First-principles data

Crystal & Space group & Case & Method & Result & observed \\
\hline
antimony telluride iodide & C2/m & - & r²SCAN & density 5.51 g/cm³; energy above competing phases -25 meV/atom; cohesive energy 2.29 eV/atom & SbTeI (Pnma): density = 5.96 g/cm³ (298 K, X-ray) \\
Ti2CN & I41/amd & no spin & r²SCAN & density 5.16 g/cm³; cohesive energy 6.95 eV/atom; states at Fermi level 0.31 per eV per atom & - \\
AlVMoO7 & Pnma & - & r²SCAN & density 3.38 g/cm³; energy above competing phases 0 meV/atom; cohesive energy 5.92 eV/atom & - \\
Ta8W3Re5S2 & P4mm & - & r2SCAN+rVV10 & density 16.88 g/cm³; energy above competing phases 79 meV/atom; states at Fermi level 0.36 per eV per atom & - \\
YMgBC2 & C2/m & no spin & r²SCAN & density 3.57 g/cm³; cohesive energy 5.81 eV/atom & - \\
Tl2Pb2Si2O7 & P-3m1 & - & r2SCAN+rVV10 & density 7.62 g/cm³; energy above competing phases 5 meV/atom; cohesive energy 5.14 eV/atom & - \\
HoVB4 & P6/mmm & - & PBE & density 7.46 g/cm³; energy above competing phases 30 meV/atom; states at Fermi level 0.22 per eV per atom & - \\
Cs2PtP6 & P-31m & - & r²SCAN & density 4.12 g/cm³; energy above competing phases 188 meV/atom; cohesive energy 3.50 eV/atom & - \\
CuCdF4 & I4/mcm & - & r²SCAN & density 5.73 g/cm³; energy above competing phases -11 meV/atom; cohesive energy 3.59 eV/atom & - \\
Cs2Ag2TiTe4 & P42/mcm & - & PBE & density 5.15 g/cm³; energy above competing phases -62 meV/atom; cohesive energy 3.13 eV/atom & - \\
Cs4Ni3PtO8 & Amm2 & - & r²SCAN & density 4.74 g/cm³; cohesive energy 4.07 eV/atom; states at Fermi level 0.166 per eV per atom & - \\
Sc3Ru2C3 & Cmcm & - & r²SCAN & density 6.05 g/cm³; energy above competing phases 308 meV/atom; cohesive energy 6.19 eV/atom; states at Fermi level 0.35 per eV per atom & - \\